crystal  space group  system  experimental value  functional  net magnetic moment [μB/atom]
Ni-Co-Pt-Al compound NiCoPtAl3  P4mm, tetragonal  using the RhCoPtAl3 cell parameters  -  vdW-DF2  0.10
cesium manganese antimonide (CsMnSb)  P4/nmm, tetragonal  -  -  PBE+U  0.00
hafnium tantalum titanium oxide (HfTaTiO6)  Imm2, orthorhombic  -  -  DFT-HSE06  0.11
Ti-Co compound TiCo  Pm-3m, cubic  using the TiOs cell parameters  -  DFT-PBEsol  0.44
Fe3PtS2Si  R-3m, rhombohedral  using the PtCo3SiS2 cell parameters  -  DFT-PBEsol  0.77
magnesium iron oxide (MgFe2O4)  I4_1/amd, tetragonal  uniaxial strain ∥ [100]: -0.8%  unstrained MgFe2O4 (spinel, Fd-3m): saturation moment per atom = 0.157 μB (0 K)  DFT-HSE06  0.00
potassium vanadium tungsten oxide (KVW2O9)  Cmmm, orthorhombic  -  -  PBE+U  0.00
iron bismuth selenide (FeBi2Se4)  -  2D slab  -  WC  0.57
manganese sulfide (MnS2)  Fd-3m, cubic  -  -  DFT-PBEsol  0.94
Co-Ni-Cu compound Co2NiCu  R3m, rhombohedral  +1.6% (10-10) biaxial strain  -  AM05  0.91
chromium aluminum fluoride (CrAlF5)  Immm, orthorhombic  using the CrGaF5 cell parameters  -  DFT-PBEsol  0.57
CuFe3PSb  Pmc2_1, orthorhombic  -  -  DFT-PBE  0.63